Calculated properties

| Formula | Space group | Case | Functional | Result |
|---|---|---|---|---|
| Ga2AlSb3 | Pm | neutral Sb vacancy (site 4 of 6), 24-atom cell | LDA | theoretical highest occupied to lowest unoccupied eigenvalue gap 0.000 eV |
| CrFeO3 | R-3 | neutral Cr vacancy, 40-atom cell | PBEsol0 | theoretical highest occupied to lowest unoccupied eigenvalue gap 2.478 eV; net spin magnetic moment per cell 22 μ_B; highest spin magnetic moment among all atomic sites 3.970 μ_B |
| Ge2STe | Pm | Sb substituting for Te, 12.5% Sb | rev-vdW-DF2 | theoretical highest occupied to lowest unoccupied eigenvalue gap 0.000 eV |
| Mg2Zn3O5 | Imm2 | N substituting for O (site 3 of 3), 10% N | HSE06+D4 | theoretical highest occupied to lowest unoccupied eigenvalue gap 1.319 eV |